Simulation summary

InGaZnO<sub>4</sub> in a low-density amorphous state at 5.24 g/cm³, O atom (bonded to 1 In, 1 Ga and 1 Zn; 3.54 Å from the defect) at interstitial H (charge +1; as a hydroxyl; nearest metals Zn at 2.5 Å, In at 2.7 Å, Ga at 3.2 Å, Ga at 3.4 Å and Zn at 3.5 Å) / LAK on r²SCAN geometries (remark: such values missed their lab check; a learned potential made the glass) / ¹⁷O NMR quadrupolar coupling parameter C_Q 3.72 MHz